DFT results

crystal  theory  remark  result
one Cr atom on a substrate-free 1T-TiS2 single layer with an isolated S vacancy in the upper atomic plane of S  rev-vdW-DF2 on r2SCAN+rVV10 geometries  the same calculation in r2SCAN+rVV10 missed its lab check  energy relative to the free atom (at the transition state for passing through) -1.65 eV; energy relative to an adatom on the pristine sheet (at the transition state for passing through) 1.82 eV
Pt (single atom) / free-standing pristine 1L 1T-ZrS2  HSE06+rVV10 on r2SCAN+rVV10 geometries  the same calculation in r2SCAN+rVV10 missed its lab check; may not be converged  energy relative to the free atom (at the transition state for passing through) -2.44 eV
one W atom on a free-standing octahedral (1T) PtS2 monolayer missing one S atom from the upper face and a nearest S atom from the lower face  rev-vdW-DF2 on r2SCAN+rVV10 geometries  the same calculation in r2SCAN+rVV10 missed its lab check; the empty opening is metastable  energy relative to the free atom (at the transition state for passing through) -6.50 eV
one Re atom on free-standing monolayer 1H-TaS2 with one Ta vacancy  RPBE on rev-vdW-DF2 geometries  the same calculation in r2SCAN+rVV10 missed its lab check; the top is a crossing of two electronic states; a second code binds it more weakly  energy relative to the free atom (at the transition state for passing through) -5.91 eV
one Al atom on a free-standing octahedral (1T) PtS2 monolayer missing one S atom from the upper face and a nearest S atom from the lower face  r2SCAN+rVV10  this method missed its lab check; the empty opening is metastable  energy relative to the free atom (at the transition state for passing through) -3.97 eV; energy relative to bulk Al (at the transition state for passing through) -0.24 eV; energy relative to an adatom on the pristine sheet (at the transition state for passing through) -2.13 eV
single chromium atom on free-standing graphene with a divacancy whose 4 rim carbons each carry one H  rev-vdW-DF2 on r2SCAN+rVV10 geometries  the same calculation in r2SCAN+rVV10 missed its lab check  energy relative to the free atom (at the transition state for passing through) -0.43 eV; energy relative to an adatom on the pristine sheet (at the transition state for passing through) -0.02 eV
single N atom on a pristine freestanding hexagonal SiO2 bilayer  HSE06-D3(BJ) on r2SCAN+rVV10 geometries  r2SCAN+rVV10 missed the one such barrier measured; partly strain, at r2SCAN+rVV10's lattice constant  energy relative to the free atom (at the transition state for passing through) 0.33 eV; energy relative to ½ N2 (at the transition state for passing through) 5.20 eV
Pt on free-standing 1L h-BN with an H-passivated single-ring hexavacancy, one H on each of its 6 edge atoms  HSE06+rVV10 on r2SCAN+rVV10 geometries  the same calculation in r2SCAN+rVV10 missed its lab check; the highest hop lies on one face, not in the crossing  energy relative to the free atom (at the transition state for passing through) -1.10 eV; energy relative to an adatom on the pristine sheet (at the transition state for passing through) 0.45 eV
one K atom on a substrate-free 1T-PtSe2 single layer with an isolated Se vacancy in the upper atomic plane of Se  rev-vdW-DF2 on r2SCAN+rVV10 geometries  the same calculation in r2SCAN+rVV10 missed its lab check; may not be converged  energy relative to the free atom (at the transition state for passing through) 1.27 eV; energy relative to an adatom on the pristine sheet (at the transition state for passing through) 3.06 eV
one Zr atom on free-standing monolayer h-BN with a single B vacancy whose 3 rim atoms are replaced by O  RPBE on r2SCAN+rVV10 geometries  the same calculation in r2SCAN+rVV10 missed its lab check; the highest hop lies on one face, not in the crossing  energy relative to the free atom (at the transition state for passing through) 0.10 eV; energy relative to an adatom on the pristine sheet (at the transition state for passing through) 0.57 eV
single Li atom on suspended single-layer GaSe with one V_Se in the top face  r2SCAN+rVV10  this method missed its lab check  energy relative to the free atom (at the transition state for passing through) -1.04 eV; energy relative to bulk Li (at the transition state for passing through) 0.58 eV; energy relative to an adatom on the pristine sheet (at the transition state for passing through) -0.05 eV
Ir (single atom) / free-standing pristine 1L 1T-PtSe2  r2SCAN+rVV10  this method missed its lab check; may not be converged  energy relative to the free atom (at the transition state for passing through) -2.78 eV; energy relative to bulk Ir (at the transition state for passing through) 4.81 eV
single Mn atom on free-standing monolayer 1H-MoSe2 with a V_MoSe6 vacancy complex (one Mo and its six Se neighbours missing)  r2SCAN+rVV10  this method missed its lab check; the empty opening is metastable  energy relative to the free atom (at the transition state for passing through) -4.50 eV; energy relative to bulk Mn (at the transition state for passing through) -1.04 eV; energy relative to an adatom on the pristine sheet (at the transition state for passing through) -3.61 eV
one H atom on free-standing monolayer h-BN with a divacancy  RPBE-D3(0) on r2SCAN+rVV10 geometries  r2SCAN+rVV10 missed the one such barrier measured; partly strain, at r2SCAN+rVV10's lattice constant  energy relative to the free atom (at the transition state for passing through) -4.32 eV; energy relative to ½ H2 (at the transition state for passing through) -2.04 eV; energy relative to an adatom on the pristine sheet (at the transition state for passing through) -4.28 eV
single Ni adatom on suspended graphene with one C vacancy, biaxially stretched by 6%  HSE06+rVV10 on r2SCAN+rVV10 geometries  the same calculation in r2SCAN+rVV10 missed its lab check; the saddle is unconfirmed  energy relative to the free atom (at the transition state for passing through) -5.99 eV; energy relative to an adatom on the pristine sheet (at the transition state for passing through) -4.76 eV
Cs (single atom) / free-standing pristine 1L 1T-ZrS2  rev-vdW-DF2 on r2SCAN+rVV10 geometries  the same calculation in r2SCAN+rVV10 missed its lab check; may not be converged  energy relative to the free atom (at the transition state for passing through) 4.22 eV
one W atom on free-standing pristine monolayer 1H-MoS2  r2SCAN+rVV10  this method missed its lab check  energy relative to the free atom (at the transition state for passing through) -0.35 eV; energy relative to bulk W (at the transition state for passing through) 8.01 eV
single Ti atom on free-standing monolayer 1H-WSe2 with a V_WSe6 vacancy complex (one W and its six Se neighbours missing)  r2SCAN+rVV10  this method missed its lab check; may not be converged; includes a lasting relaxation of the sheet; the empty opening is metastable  energy relative to the free atom (at the transition state for passing through) -6.58 eV; energy relative to bulk Ti (at the transition state for passing through) -1.70 eV; energy relative to an adatom on the pristine sheet (at the transition state for passing through) -5.03 eV
Cr adatom on freestanding 1H-MoS2 (monolayer) with one Mo atom substituted by Re  rev-vdW-DF2 on r2SCAN+rVV10 geometries  the same calculation in r2SCAN+rVV10 missed its lab check; the top is a crossing of two electronic states  energy relative to the free atom (at the transition state for passing through) -0.44 eV; energy relative to an adatom on the pristine sheet (at the transition state for passing through) 0.95 eV
one Zr atom on free-standing graphene with a six-atom hole (one ring) whose 6 rim atoms each carry one H  r2SCAN+rVV10  this method missed its lab check  energy relative to the free atom (at the transition state for passing through) -1.42 eV; energy relative to bulk Zr (at the transition state for passing through) 4.54 eV; energy relative to an adatom on the pristine sheet (at the transition state for passing through) 0.44 eV
single Ni atom on free-standing monolayer 1H-MoSe2 with a V_MoSe3 vacancy complex (one Mo and three neighbouring Se, cut from the upper face)  rev-vdW-DF2 on r2SCAN+rVV10 geometries  the same calculation in r2SCAN+rVV10 missed its lab check; the top is a crossing of two electronic states  energy relative to the free atom (at the transition state for passing through) -5.03 eV; energy relative to an adatom on the pristine sheet (at the transition state for passing through) -2.02 eV
one C atom on free-standing monolayer h-BN with a divacancy  RPBE-D3(0) on r2SCAN+rVV10 geometries  r2SCAN+rVV10 missed the one such barrier measured; the top is a crossing of two spin states, not a saddle; partly strain, at r2SCAN+rVV10's lattice constant  energy relative to the free atom (at the transition state for passing through) -7.95 eV
one Mo atom on a substrate-free 1T-PtSe2 single layer with an isolated Se vacancy in the upper atomic plane of Se  RPBE on r2SCAN+rVV10 geometries  the same calculation in r2SCAN+rVV10 missed its lab check  energy relative to the free atom (at the transition state for passing through) -1.07 eV; energy relative to an adatom on the pristine sheet (at the transition state for passing through) 0.09 eV
single hafnium adatom on suspended monolayer MoS2 (1H polytype) without defects  HSE06+rVV10 on r2SCAN+rVV10 geometries  the same calculation in r2SCAN+rVV10 missed its lab check  energy relative to the free atom (at the transition state for passing through) -0.64 eV
single Mg atom on suspended single-layer InSe with one V_Se in the top face  HSE06+rVV10 on r2SCAN+rVV10 geometries  the same calculation in r2SCAN+rVV10 missed its lab check  energy relative to the free atom (at the transition state for passing through) -0.35 eV; energy relative to an adatom on the pristine sheet (at the transition state for passing through) -0.21 eV
lone tantalum atom on a free-standing one-layer 1H-WS2 membrane with a top-side S vacancy dimer  HSE06+rVV10 on r2SCAN+rVV10 geometries  the same calculation in r2SCAN+rVV10 missed its lab check; the highest hop lies on one face, not in the crossing  energy relative to the free atom (at the transition state for passing through) -2.14 eV; energy relative to an adatom on the pristine sheet (at the transition state for passing through) 0.03 eV
one Ir atom on free-standing monolayer h-BN with a four-atom hole (one N and its three neighbours) whose 6 rim atoms each carry one H  RPBE on r2SCAN+rVV10 geometries  the same calculation in r2SCAN+rVV10 missed its lab check  energy relative to the free atom (at the transition state for passing through) 0.21 eV; energy relative to an adatom on the pristine sheet (at the transition state for passing through) 0.44 eV
one Mg atom on free-standing monolayer 1T-HfS2 with one S vacancy in the upper face  rev-vdW-DF2 on r2SCAN+rVV10 geometries  the same calculation in r2SCAN+rVV10 missed its lab check; may not be converged  energy relative to the free atom (at the transition state for passing through) 1.46 eV; energy relative to an adatom on the pristine sheet (at the transition state for passing through) 2.73 eV
one F atom on free-standing graphene with a six-atom hole (one ring) whose 6 rim atoms each carry one H  HSE06-D3(BJ) on r2SCAN+rVV10 geometries  r2SCAN+rVV10 missed the one such barrier measured; the top is no saddle, but the path's highest minimum; partly strain, at r2SCAN+rVV10's lattice constant  energy relative to the free atom (at the transition state for passing through) -2.46 eV; energy relative to ½ F2 (at the transition state for passing through) -1.71 eV
lone iridium atom on a free-standing one-layer 1H-MoS2 membrane with a top-side S vacancy dimer  RPBE on r2SCAN+rVV10 geometries  the same calculation in r2SCAN+rVV10 missed its lab check; the highest hop lies on one face, not in the crossing  energy relative to the free atom (at the transition state for passing through) -1.47 eV; energy relative to an adatom on the pristine sheet (at the transition state for passing through) 0.98 eV
isolated K atom on substrate-free 1H-TaS2 single layer with a through-thickness S divacancy, one S atom missing from each face at the same lateral site  rev-vdW-DF2  the same calculation in r2SCAN+rVV10 missed its lab check  energy relative to the free atom (at the transition state for passing through) 1.22 eV; energy relative to bulk K (at the transition state for passing through) 2.05 eV; energy relative to an adatom on the pristine sheet (at the transition state for passing through) 4.62 eV
single Rh atom on freestanding h-BN monolayer with a 21.8° tilt grain boundary of pentagon-heptagon (5-7) pairs containing N-N bonds  r2SCAN+rVV10  this method missed its lab check; the highest hop lies on one face, not in the crossing  energy relative to the free atom (at the transition state for passing through) 0.08 eV; energy relative to bulk Rh (at the transition state for passing through) 5.87 eV; energy relative to an adatom on the pristine sheet (at the transition state for passing through) 1.08 eV